Calculated properties

At the SG4 level, Nb3Ru in Pm-3n (+1% uniaxial strain along [111], other dimensions held) shows a density of states N(E) averaged over approximately EF ± 0.2 eV of 0.719 states/eV per atom.
At the LDA+SOC level, ZrNbC2 in P4/mmm, tetragonal shows a density of states N(E) averaged over approximately EF ± 0.2 eV of 0.321 states/eV per atom and a mean Fermi velocity ⟨vF⟩ of 6.596 10⁵ m/s.
At the r²SCAN+D3(BJ) level, Sb2Te3 (diantimony tritelluride) in R-3m, rhombohedral ((10-10) biaxial strain, ε = +1.5%) shows a density of states N(E) averaged over approximately EF ± 0.2 eV of 0.260 states/eV per atom, a strain energy of 1.981 meV atom⁻¹ and a mean in-plane stress σ∥ (positive = tensile) of 0.774 GPa.
According to HSE06, Ti3Te4 in C2/m, monoclinic (under 3 GPa pressure) has a density of states N(E) averaged over approximately EF ± 0.2 eV of 0.308 states/eV per atom.
At the PBEsol level, KZrS2 in R-3m shows a density of states N(E) averaged over approximately EF ± 0.2 eV of 0.419 states/eV per atom, a mean Fermi velocity ⟨vF⟩ of 4.995 10⁵ m/s, an isotropic shear modulus μ (Hill approximation) of 38.46 GPa, an E_VRH of 95.61 GPa, an elastic stiffness constant C11 of 119.5 GPa and an elastic stiffness constant C12 of 30.79 GPa.
At the HISS level, Mn2Ni2Au in P4/mbm, tetragonal shows a density of states N(E) averaged over approximately EF ± 0.2 eV of 0.363 states/eV per atom, a spin polarization near the Fermi level of -38.62 % and a largest atomic spin magnetic moment of 4.081 μB.
At the HSE06 level, BaPtGe2 in R-3m, rhombohedral shows a density of states N(E) averaged over approximately EF ± 0.2 eV of 0.279 states/eV per atom and a mean Fermi velocity ⟨vF⟩ of 8.001 10⁵ m/s.
According to OFR2, CaCrRh2 in P4/mmm, tetragonal (under 6 GPa pressure) has a density of states N(E) averaged over approximately EF ± 0.2 eV of 0.632 states/eV per atom, a mean Fermi velocity ⟨vF⟩ of 3.799 10⁵ m/s, a spin polarization near the Fermi level of 28.96 % and a largest atomic spin magnetic moment of 2.119 μB.
According to r²SCAN, PdCuSn4 in P4/mmm, tetragonal (+0.75% [001] uniaxial strain) has a density of states N(E) averaged over approximately EF ± 0.2 eV of 0.318 states/eV per atom, a strain energy of 0.222 meV atom⁻¹ and an axial stress under uniaxial loading (tensile positive) of 0.474 GPa.
At the HSE06 level, CuTe5 in Cmmm shows a density of states N(E) averaged over approximately EF ± 0.2 eV of 0.255 states/eV per atom.
At the r²SCAN+rVV10 level, CoPtFe6 in P-6m2, hexagonal (remark: not the ground state) shows a density of states N(E) averaged over approximately EF ± 0.2 eV of 0.604 states/eV per atom, a spin polarization near the Fermi level of -55.84 % and a largest atomic spin magnetic moment of 3.003 μB.
According to r²SCAN, Ca2Co3NiSi4 in C222 (on the lattice of Yb2Co3NiSi4) has a density of states N(E) averaged over approximately EF ± 0.2 eV of 0.469 states/eV per atom.
At the LDA level, TiCo in P4/mmm, tetragonal (constrained to the TiIr lattice) shows a density of states N(E) averaged over approximately EF ± 0.2 eV of 1.375 states/eV per atom, a mean Fermi velocity ⟨vF⟩ of 2.735 10⁵ m/s and a largest atomic spin magnetic moment of 0.000 μB.
According to r²SCAN, HfTiAg in I4mm, tetragonal has a density of states N(E) averaged over approximately EF ± 0.2 eV of 0.422 states/eV per atom and a mean Fermi velocity ⟨vF⟩ of 4.426 10⁵ m/s.
According to PBEsol, HfCr2In in P4/mmm (remark: not the ground state; doubtful) has a density of states N(E) averaged over approximately EF ± 0.2 eV of 0.969 states/eV per atom, a mean Fermi velocity ⟨vF⟩ of 2.401 10⁵ m/s and a spin polarization near the Fermi level of -32.92 %.
At the r²SCAN level, Ba2MgAgAl4 in C2/m (+1.6% uniaxial strain along [010], other dimensions held) shows a density of states N(E) averaged over approximately EF ± 0.2 eV of 0.600 states/eV per atom, a strain energy of 2.063 meV atom⁻¹ and an axial stress under uniaxial loading (tensile positive) of 1.337 GPa.